crystal & space group & functional & remark & energy relative to the composition-weighted average of SrTl₂O₂ and SrK₂O₂ in their R3̄m forms [meV atom⁻¹] \\
\hline
SrKTlO₂ & No. 12 & HSE12 & doubtful: it includes the strain energy of another functional's geometry & -156.8 \\
Sr2KTl3O4 & Cm & HSE12 & doubtful: it includes the strain energy of another functional's geometry & -74.98 \\